Computed values

Compound & Symmetry & Functional & Remark & Result & experiment \\
\hline
hexagonal Th2Mn3Co & P6_3/mmc, No. 194 & r2SCAN & - & max. atomic moment 3.54 Bohr magnetons; magnetization 0.00 T; abs(P(E_F)) 0.00 %; energy of the lowest non-ferromagnetic order relative to the ferromagnetic state -20 meV per magnetic atom & - \\
FePdPt & Cmmm & r2SCAN & - & max. atomic moment 3.40 Bohr magnetons; magnetization 1.10 T; abs(P(E_F)) 49 %; energy of the lowest non-ferromagnetic order relative to the ferromagnetic state 23 meV per magnetic atom & - \\
triclinic Y2TaS5 & P-1, No. 2 & r2SCAN+rVV10 & - & max. atomic moment 0.34 Bohr magnetons; magnetization 0.00 T; energy of the lowest non-ferromagnetic order relative to the ferromagnetic state -26 meV per magnetic atom & - \\
Y2ZnRuO6 & P21/c & r2SCAN & - & max. atomic moment 1.89 Bohr magnetons; magnetization 0.00 T; energy of the lowest non-ferromagnetic order relative to the ferromagnetic state -295 meV per magnetic atom & - \\
orthorhombic Ni2W2O9 & Cmc2_1, No. 36 & r2SCAN+U & - & max. atomic moment 1.86 Bohr magnetons; magnetization 0.00 T; energy of the lowest non-ferromagnetic order relative to the ferromagnetic state -87 meV per magnetic atom & - \\
tetragonal GdAlO2 & P4/mmm, No. 123 & r2SCAN & - & max. atomic moment 6.90 Bohr magnetons; magnetization 0.00 T; abs(P(E_F)) 0.00 %; energy of the lowest non-ferromagnetic order relative to the ferromagnetic state -5 meV per magnetic atom & - \\
orthorhombic ScCo2Pt & Pmmn, No. 59 & r2SCAN & - & max. atomic moment 1.91 Bohr magnetons; magnetization 0.65 T; abs(P(E_F)) 44 %; energy of the lowest non-ferromagnetic order relative to the ferromagnetic state 15 meV per magnetic atom & - \\
Mg3Mn2O5 & I4/mmm & r2SCAN+U & - & max. atomic moment 4.18 Bohr magnetons; magnetization 0.00 T; energy of the lowest non-ferromagnetic order relative to the ferromagnetic state -67 meV per magnetic atom & - \\
trigonal manganous bromide & P-3, No. 147 & r2SCANh & - & max. atomic moment 4.55 Bohr magnetons; magnetization 0.52 T; energy of the lowest non-ferromagnetic order relative to the ferromagnetic state -15 meV per magnetic atom & MnBr2 (CdI2 type, P-3m1): ordered moment 5 μB (for Mn) \\
HfCuAg2 & P4mm & r2SCAN & the magnetic order is undecided & max. atomic moment 0.14 Bohr magnetons; magnetization 0.01 T; abs(P(E_F)) 2 % & - \\
Ni2CoMoO6 & P-1 & r2SCAN+U & - & max. atomic moment 2.58 Bohr magnetons; magnetization 0.11 T; energy of the lowest non-ferromagnetic order relative to the ferromagnetic state -27 meV per magnetic atom & - \\
cubic MnFe5 & F-43m, No. 216 & r2SCAN & - & max. atomic moment 3.60 Bohr magnetons; magnetization 2.44 T; abs(P(E_F)) 57 %; energy of the lowest non-ferromagnetic order relative to the ferromagnetic state 32 meV per magnetic atom & - \\
trigonal LiFeSe2 & P3m1, No. 156 & r2SCAN+rVV10 & - & max. atomic moment 3.50 Bohr magnetons; magnetization 0.00 T; energy of the lowest non-ferromagnetic order relative to the ferromagnetic state -249 meV per magnetic atom & - \\
triclinic Al4Mo6O15 & P1, No. 1 & r2SCAN+U & - & max. atomic moment 1.56 Bohr magnetons; magnetization 0.00 T; energy of the lowest non-ferromagnetic order relative to the ferromagnetic state -323 meV per magnetic atom & - \\
orthorhombic Ti2RuO6 & Cmmm, No. 65 & r2SCAN+U & - & max. atomic moment 1.04 Bohr magnetons; magnetization 0.00 T; abs(P(E_F)) 0.00 % & - \\
YbFeSiO5 & P-1 & r2SCAN & the magnetic order is undecided & max. atomic moment 3.67 Bohr magnetons; magnetization 0.08 T; abs(P(E_F)) 75 %; energy of the lowest non-ferromagnetic order relative to the ferromagnetic state -69.7 meV per magnetic atom & - \\